Calculated properties

formula & case & method & remark & result \\
\hline
O vacancy with 2 added Cl atoms near the amorphous SiO$_2$/amorphous InGaZnO$_4$ interface & 0.8 Å into the a-InGaZnO$_4$ from interface 1 & HISS & one site in one model; includes a wider rearrangement of the stack; its depth differs with its charge; the same calculation in HSE06 missed its lab check & transition level above valence band of amorphous InGaZnO4 (+2/0) 1.58 eV \\
O vacancy with added N near the amorphous Al$_2$O$_3$/amorphous InGaZnO$_4$ interface & 0.7 Å into the a-InGaZnO$_4$ from interface 2 & HISS & one site in one model; a metastable level in HSE06; includes a wider rearrangement of the stack; an unsure charge correction; the same calculation in HSE06 missed its lab check & transition level above valence band of amorphous InGaZnO4 (+3/+2) 2.08 eV; transition level above valence band of amorphous InGaZnO4 (+2/+1) 1.42 eV \\